Simulation summary

ZrAg2 (#139)
functional: PBEsol
D(E) averaged from about 0.4 eV below to about 0.4 eV above E_F: 0.527 states/eV per atom

Ta2RuPt (I4/mmm), neutral Pt-on-Ta antisite, 32-atom cell
functional: PBEsol
D(E) averaged from about 0.4 eV below to about 0.4 eV above E_F: 0.690 states/eV per atom

6R-TaS2, Bi_S defect (site 4 of 4), 1-in-16 replacement
functional: r2SCAN+D3(BJ)+SOC
D(E) averaged from about 0.4 eV below to about 0.4 eV above E_F: 0.473 states/eV per atom

La3FeAl3Si2 (#157), V_La× defect, cell size N_atoms = 27
functional: BEEF-vdW
D(E) averaged from about 0.4 eV below to about 0.4 eV above E_F: 0.658 states/eV per atom
degree of spin polarisation around E_F: -25.25 %
net μ_spin per cell: 3.716 μ_B
largest on-site spin moment: 1.973 μ_B

HfZrMoRh (#99)
functional: HSE06
D(E) averaged from about 0.4 eV below to about 0.4 eV above E_F: 0.615 states/eV per atom

Ba2LaPd4Sn3 (#21)
functional: r2SCAN
D(E) averaged from about 0.4 eV below to about 0.4 eV above E_F: 0.584 states/eV per atom

YGeBi (Cmcm)
functional: HSE06
remark: doubtful
D(E) averaged from about 0.4 eV below to about 0.4 eV above E_F: 0.294 states/eV per atom

Sc4As3Se (#65), V_As× defect (site 2 of 2), cell size N_atoms = 32
functional: HSE12
D(E) averaged from about 0.4 eV below to about 0.4 eV above E_F: 0.241 states/eV per atom

Au5Ag2In6Sb2 (P1)
functional: PBEsol
D(E) averaged from about 0.4 eV below to about 0.4 eV above E_F: 0.316 states/eV per atom

YMn4Al8 (I4/mmm)
functional: PBEsol
D(E) averaged from about 0.4 eV below to about 0.4 eV above E_F: 0.690 states/eV per atom

Sc2SbSe (#187), As_Sb defect, 1-in-12 replacement
functional: HSE06
D(E) averaged from about 0.4 eV below to about 0.4 eV above E_F: 0.357 states/eV per atom

Ge2Si5C5Sn2 (#160), In_Ge defect (site 2 of 2), 1-in-6 replacement
functional: rev-vdW-DF2
D(E) averaged from about 0.4 eV below to about 0.4 eV above E_F: 0.159 states/eV per atom

Ba2TiMoO6 (#225), V_Ti× defect, cell size N_atoms = 40
functional: r2SCAN
remark: doubtful
D(E) averaged from about 0.4 eV below to about 0.4 eV above E_F: 0.188 states/eV per atom

ZrTiSe4 (#10), As_Se defect (next to 1 Ti and 2 Zr), 1-in-16 replacement
functional: rVV10
D(E) averaged from about 0.4 eV below to about 0.4 eV above E_F: 0.276 states/eV per atom

TiAu2 (#139), Bi_Ti defect, 1-in-9 replacement
functional: OFR2
D(E) averaged from about 0.4 eV below to about 0.4 eV above E_F: 0.545 states/eV per atom
degree of spin polarisation around E_F: 37.38 %
net μ_spin per cell: 4.271 μ_B
largest on-site spin moment: 0.514 μ_B

Mg3La4Zn (#123), Zn_La× defect (14-fold site), cell size N_atoms = 32
functional: PBEsol
D(E) averaged from about 0.4 eV below to about 0.4 eV above E_F: 1.015 states/eV per atom

rock salt HgTe
functional: MS2
D(E) averaged from about 0.4 eV below to about 0.4 eV above E_F: 0.514 states/eV per atom

Ca3RhZn3 (P-1), Sr substituting for Ca (8-fold site), 1 in 12
functional: EV93
D(E) averaged from about 0.4 eV below to about 0.4 eV above E_F: 0.599 states/eV per atom

L12-ordered Au3Cu, W_Au defect, 1-in-24 replacement
functional: TASK
D(E) averaged from about 0.4 eV below to about 0.4 eV above E_F: 0.374 states/eV per atom

AlB2-type ZrB2 (P6/mmm), W substituting for Zr, 1 in 8
functional: r2SCAN
D(E) averaged from about 0.4 eV below to about 0.4 eV above E_F: 0.168 states/eV per atom

La3Ir7Cu2 (#12)
functional: r2SCAN
D(E) averaged from about 0.4 eV below to about 0.4 eV above E_F: 0.660 states/eV per atom

SnGe3Si (#1), V_Ge× defect (next to 4 Sn), cell size N_atoms = 30
functional: AM05
D(E) averaged from about 0.4 eV below to about 0.4 eV above E_F: 0.222 states/eV per atom

Mo4ReS9Te (Cm)
functional: rVV10
D(E) averaged from about 0.4 eV below to about 0.4 eV above E_F: 0.495 states/eV per atom
degree of spin polarisation around E_F: 4.13 %
largest on-site spin moment: 0.272 μ_B

La5Ge2Sb (Fmmm)
functional: LDA
D(E) averaged from about 0.4 eV below to about 0.4 eV above E_F: 1.143 states/eV per atom